{"formula": "PdAgZnGa", "sg": "F-43m", "xc": "DFT-r2SCAN", "Im ε_inter at ħω = 3 eV": 9.2, "Im ε_inter at ħω = 5 eV": 6.0}
{"formula": "monoclinic HgMg2Te3", "sg": "Cc", "xc": "r²SCAN+rVV10", "average volume of magnesium atoms by Bader partitioning [Å3]": 7.6, "average volume of mercury atoms by Bader partitioning [Å3]": 29.7, "average volume of tellurium atoms by Bader partitioning [Å3]": 52.6}
{"formula": "orthorhombic Bi2PtSr", "sg": "Cmmm", "xc": "r²SCAN+rVV10", "average interband dielectric loss factor ε″ over the 800–2500 nm band": 29}
{"formula": "hexagonal Ga2NiTi6", "sg": "P-62m", "xc": "DFT-r2SCAN", "V/N [Å^3/atom]": 16.0}
{"formula": "C16H16HgN2O8S2", "sg": "P-1", "xc": "r²SCAN+rVV10", "valence-band hole effective mass at an angle of 21° to c [m₀]": 18, "m*h (17° off [11−1]) [m₀]": 28}
{"formula": "Ca2NF", "sg": "I41/amd", "xc": "r²SCAN shifted to the HSE06 gap", "photon energy hν at the 1 per micron onset of direct absorption [eV]": 3.20, "calculated absorption onset relative to the band gap [eV]": 0.39, "photon energy hν at the 10 per micron onset of direct absorption [eV]": 3.50, "direct optical absorption coefficient α at λ = 589 nm [per μm]": 0.00, "photovoltaic efficiency limit of a 0.5 μm film from direct optical transitions [%]": 2.4}
{"formula": "monoclinic OsPr2NaO6", "sg": "P2_1/c", "xc": "DFT-r2SCAN", "Os spin moment magnitude (with SOC, without 4f moments) [μ_B]": 1.34}
{"formula": "AgIn2SbTe2", "sg": "I-4m2", "xc": "r²SCAN+rVV10", "compression modulus [GPa]": 45}
{"formula": "cubic Pu3CaRb4O12", "sg": "Im-3m", "xc": "DFT-r2SCAN", "calculated electronic band gap Eg with SOC included [eV]": 0.13}
{"formula": "monoclinic Rh2Ni2Ti3As4", "sg": "Pm", "xc": "DFT-r2SCAN", "compression modulus [GPa]": 158}
{"formula": "orthorhombic Ir5WTi6", "sg": "Cmmm", "xc": "DFT-r2SCAN", "minimum Ti–Ir interatomic distance [Å]": 2.65, "minimum Ti–W interatomic distance [Å]": 2.67}
{"formula": "LaTiNbO6", "sg": "C2", "xc": "DFT-r2SCAN", "shear elastic modulus [GPa]": 54.9, "Young's modulus [GPa]": 144, "Poisson's coefficient ν": 0.31, "crystal density [g/cm³]": 5.27, "bulk modulus of elasticity [GPa]": 118, "A^U": 0.83}